First-principles data

[LDA on PBEsol geometries] Pd2Si (space group P-62m), randomly placed Si atoms on Pd sites, 3.2 per 100 lattice sites, or 5% of the Pd sites (remark: a cell changed shape, which a film might not allow): density of states at the Fermi level = 0.19 states/(eV atom)
[RPBE on rescaled PBEsol geometries] Co (space group Fm-3m), isolated [100] wire in vacuum, 0.48 nm in diameter,, 6 atoms per repeat: density of states at the Fermi level = 0.869 states/(eV atom)
[LDA on PBEsol geometries] CuAl2 (space group I4/mcm), random substitution of copper by aluminum, 6.2 per 100 lattice sites, or 19% of the Cu sites: density of states at the Fermi level = 0.29 states/(eV atom)
[r2SCAN on PBEsol geometries] WSi2 (space group I4/mmm), random substitution of silicon by boron, 3.2 per 100 lattice sites, or 5% of the Si sites: density of states at the Fermi level = 0.16 states/(eV atom)
[PBEsol] RhAl (space group Pm-3m), randomly placed Rh vacancies, 6.1 per 100 lattice sites, or 12% of the Rh sites: density of states at the Fermi level = 0.24 states/(eV atom)
[r²SCAN] Ir (space group Fm-3m), freestanding (100) thin film (t = 0.77 nm), 4 atomic layers, with 6.7 O atoms/nm² adsorbed in an ordered layer on the top face: DOS(E_F) normalised by the number of atoms in the conductor = 1.27 states/(eV atom)
[r2SCAN on PBEsol geometries] PtSi (space group Pnma), random substitution of silicon by platinum, 6.0 per 100 lattice sites, or 12% of the Si sites (remark: the perfect host distorts too; a cell changed shape, which a film might not allow): density of states at the Fermi level = 0.27 states/(eV atom)
[PBEsol on rescaled r2SCAN geometries] MoSi2 (space group I4/mmm), free-standing 1.81 nm thick (110) film, 8 atomic layers, with 5.6 H atoms/nm² adsorbed in an ordered layer on the top face: DOS(E_F) normalised by the number of atoms in the conductor = 0.217 states/(eV atom)